Simulation summary

- DyNi2P2 [I4/mmm]: r²SCAN formation energy -1.06 eV per atom
- Hf5S4Se6 [P-1]: r2SCAN+D3(BJ) lattice constant a 3.698 Å, lattice constant b 7.143 Å, lattice constant c 14.12 Å
- Ti6WO12 [R-3]: r²SCAN lattice constant a 9.070 Å, lattice constant c 8.242 Å, density 5.625 g/cm³, mean distance to the nearest neighbour 1.978 Å, shortest distance between two atoms 1.974 Å
- Ca2Cu3ZnGa4 [P-4m2]: r²SCAN density of states within about 0.4 eV of the Fermi level 0.402 states/eV per atom
- RuRh4 [R-3m], (10-11) facet, 9.2 Å slab: HSE06 density of states within about 0.2 eV of the Fermi level 0.927 states/eV per atom
- Mg2Cd3Te5 [Imm2], (100) facet, 4.6 Å slab: TM electron affinity 3.16 eV
- Pb3S2Se [Immm], (100) facet, 8.4 Å slab: optPBE-vdW electron affinity 3.55 eV
- SrPdPt2O6 [Cmmm]: r²SCAN lattice constant a 7.347 Å, lattice constant b 10.41 Å, lattice constant c 3.219 Å
- Ti2Ni2Ag [P4/mbm]: r²SCAN density of states within about 0.4 eV of the Fermi level 0.747 states/eV per atom
- PdNiAuIn2 [P3m1], (11-20) facet, 4.4 Å slab: r²SCAN work function 4.39 eV
- NiAl4 [I4/mmm], (110) surface, 5.9 Å film: HISS work function 4.55 eV
- SnGe4Se3Te2 [I4mm]: r²SCAN lattice constant a 4.149 Å, lattice constant c 30.03 Å, density 5.791 g/cm³, mean distance to the nearest neighbour 2.680 Å, mean distance from Se to its nearest neighbour 2.553 Å